Calculated properties

Q: What does r2SCAN meta-GGA give for Co at the Σ5 [001] symmetric tilt grain boundary with (210) boundary plane in fcc Ir (replacing Ir, 6.05 solute atoms per nm²)?
A: The closest Co-Ir approach is 2.32 Å, the QTAIM (Bader) atomic charge of the Co solute is 0.54 e, the segregation-induced normal expansion of the grain boundary, relative to the undecorated boundary is -0.25 Å and the m_Co, magnetic moment of the Co solute is 1.95 μ_B.